First-principles data

ordered Hf₀.₂₅Zr₀.₇₅Se₂ (No. 6) by LDA (remark: doubtful: it includes the strain energy of another functional's geometry) → E_f -1.3 eV per atom
As5 Ga1 In5 P1 (No. 156) by BLYP (remark: doubtful: it includes the strain energy of another functional's geometry) → E_f -0.2 eV per atom